| compound | space group | case | method | remark | result |
|---|---|---|---|---|---|
| PdPt3Ge2Si2 | Pm | +1.2% isotropic strain within the (001) plane | MACE-MPA-0 (machine-learned potential) | - | strain-induced change in total energy 2.676 meV/atom; average in-plane stress (σxx + σyy)/2 (tensile > 0) 2.199 GPa |
| α-bismuth | - | +4.5% [0001]/[11-20] shear strain | PET-OMat-S (machine-learned potential) | - | strain-induced change in total energy 1.746 meV/atom; shear stress component 0.275 GPa |
| K4CdP2 | R-3m | -1.6% uniaxial strain parallel to [11-20] | DFT (PBEsol) | - | strain-induced change in total energy 0.736 meV/atom; σ (uniaxial, tension positive) -0.421 GPa |
| Mg3Zn5O8 | P3m1 | +3% [11-20]/[0001] shear strain | PET-OMat-S (machine-learned potential) | - | strain-induced change in total energy 1.558 meV/atom; shear stress component 1.322 GPa |
| Ga3Te2Se | - | nanosheet, strained +3% along both in-plane axes | DFT-LDA | - | strain-induced change in total energy 12.94 meV/atom; avg. in-plane σ2D (tension > 0) 1.733 N/m |
| SnGe7 | Pmm2 | +1.6% biaxial strain in the (001) plane | PET-OMat-S (machine-learned potential) | - | strain-induced change in total energy 4.546 meV/atom; average in-plane stress (σxx + σyy)/2 (tensile > 0) 1.777 GPa |
| silica | P6422 | -1.2% uniaxial strain parallel to [1-100] | PET-OMat-S (machine-learned potential) | - | strain-induced change in total energy 0.768 meV/atom; σ (uniaxial, tension positive) -1.458 GPa |
| BaSr2Ti3O9 | P-3m1 | +1% biaxial strain in the (0001) plane, other dimensions held | rigid-ion Morse (force field) | - | strain-induced change in total energy 3.207 meV/atom; average in-plane stress (σxx + σyy)/2 (tensile > 0) 4.015 GPa |
| CdMn2ZnSe4 | Pm | +3% biaxial strain in the (100) plane | MACE-MPA-0 (machine-learned potential) | - | strain-induced change in total energy 11.29 meV/atom; average in-plane stress (σxx + σyy)/2 (tensile > 0) 2.258 GPa |
| SnSi4 | Cm | +1.2% isotropic strain within the (001) plane | GFN1-xTB (tight binding) | - | strain-induced change in total energy 3.040 meV/atom; average in-plane stress (σxx + σyy)/2 (tensile > 0) 1.691 GPa |
| NbMoV2O8 | Pmmm | +1.6% isotropic strain within the (001) plane | SevenNet-l3i5 (machine-learned potential) | - | strain-induced change in total energy 2.617 meV/atom; average in-plane stress (σxx + σyy)/2 (tensile > 0) 5.020 GPa |
| PtCu | P3m1 | +1.5% biaxial strain in the (0001) plane | MEAM (force field) | - | strain-induced change in total energy 5.278 meV/atom; average in-plane stress (σxx + σyy)/2 (tensile > 0) 3.974 GPa |
| EuMnCoAs2 | I-4m2 | -1.2% uniaxial strain parallel to [110] | SevenNet-0 (machine-learned potential) | - | strain-induced change in total energy 0.534 meV/atom; σ (uniaxial, tension positive) -0.805 GPa |
| CsAgF3 | I4/mcm | (001)-plane biaxial strain: +2.4%, cell clamped out of plane | CHGNet 0.3.0 (machine-learned potential) | - | strain-induced change in total energy 1.287 meV/atom; average in-plane stress (σxx + σyy)/2 (tensile > 0) 0.516 GPa |
| InGaN2 | P3m1 | +0.75% uniaxial strain along [1-100] | GFN1-xTB (tight binding) | - | strain-induced change in total energy 0.287 meV/atom; σ (uniaxial, tension positive) 0.794 GPa |
| stannite Cu2HgSnSe4 | I-42m | +1.5% [100]/[001] shear strain | DFT (PBE) | - | strain-induced change in total energy 0.513 meV/atom; shear stress component 0.426 GPa |
| TiTaNbN3 | Pmm2 | +1% uniaxial strain along [001] | PET-MAD-S 1.6 (machine-learned potential) | - | strain-induced change in total energy 1.620 meV/atom; σ (uniaxial, tension positive) 4.978 GPa |
| In6GaAlN8 | Pm | -0.5% biaxial strain in the (001) plane | GFN1-xTB (tight binding) | - | strain-induced change in total energy 0.361 meV/atom; average in-plane stress (σxx + σyy)/2 (tensile > 0) -0.721 GPa |
| Al4TeSe2S | - | sheet, +3% biaxial strain in its plane | PBE+D3(BJ) | - | strain-induced change in total energy 14.85 meV/atom; avg. in-plane σ2D (tension > 0) 2.384 N/m |
| CdHgI4 | P-4m2 | (001)-plane biaxial strain: -2.25%, cell clamped out of plane | PBE+D3(BJ) | - | strain-induced change in total energy 5.088 meV/atom; average in-plane stress (σxx + σyy)/2 (tensile > 0) -0.883 GPa |
| HfMo2N3 | P-6m2 | +3% isotropic strain within the (10-10) plane | PET-OMat-S (machine-learned potential) | - | strain-induced change in total energy 35.98 meV/atom; average in-plane stress (σxx + σyy)/2 (tensile > 0) 17.65 GPa |
| silver sulfide | Cmcm | +1.5% uniaxial strain parallel to [100] | MACE-MPA-0+D3(BJ) (machine-learned potential) | doubtful: it relaxed to a cell whose proportions differ from the given one's by over 8% | strain-induced change in total energy 0.907 meV/atom; σ (uniaxial, tension positive) 1.005 GPa |
| Cs2PtC2 | P-3m1 | uniaxial [0001] strain of +4.5%, laterally clamped | DFT (PBE) | - | strain-induced change in total energy 40.41 meV/atom; σ (uniaxial, tension positive) 8.744 GPa |
| In6As5N | P31m | +2.4% isotropic strain within the (0001) plane | DFT (PBEsol) | - | strain-induced change in total energy 10.97 meV/atom; average in-plane stress (σxx + σyy)/2 (tensile > 0) 2.839 GPa |
| Ge5Si3 | P3m1 | +0.8% uniaxial strain parallel to [1-100] | GFN1-xTB (tight binding) | - | strain-induced change in total energy 0.490 meV/atom; σ (uniaxial, tension positive) 0.831 GPa |
| NaCl-type barium selenide | - | +2.4% isotropic strain within the (001) plane | r2SCAN meta-GGA | - | strain-induced change in total energy 11.22 meV/atom; average in-plane stress (σxx + σyy)/2 (tensile > 0) 2.005 GPa |
| Sc3InO6 | R3 | -1.2% uniaxial strain parallel to [0001] | DFT (PBE) | - | strain-induced change in total energy 1.107 meV/atom; σ (uniaxial, tension positive) -2.161 GPa |
| InGa3Te4 | P3m1 | -1.5% uniaxial strain parallel to [1-100] | rVV10 | - | strain-induced change in total energy 1.203 meV/atom; σ (uniaxial, tension positive) -0.784 GPa |
| Zr2TaMoC4 | C2/m | +1.5% isotropic strain within the (100) plane | PET-OMat-S (machine-learned potential) | - | strain-induced change in total energy 8.280 meV/atom; average in-plane stress (σxx + σyy)/2 (tensile > 0) 7.412 GPa |
| SiGe | Imm2 | -1.5% isotropic strain within the (100) plane | PET-OMAD-S (machine-learned potential) | - | strain-induced change in total energy 4.943 meV/atom; average in-plane stress (σxx + σyy)/2 (tensile > 0) -2.446 GPa |
| Al5B2P7 | Imm2 | (001)-plane biaxial strain: +3%, cell clamped out of plane | GFN1-xTB (tight binding) | - | strain-induced change in total energy 18.35 meV/atom; average in-plane stress (σxx + σyy)/2 (tensile > 0) 4.953 GPa |
| InGaSb2 | P3m1 | -1% isotropic strain within the (0001) plane | PET-OMat-S+D3(BJ) (machine-learned potential) | - | strain-induced change in total energy 1.886 meV/atom; average in-plane stress (σxx + σyy)/2 (tensile > 0) -0.987 GPa |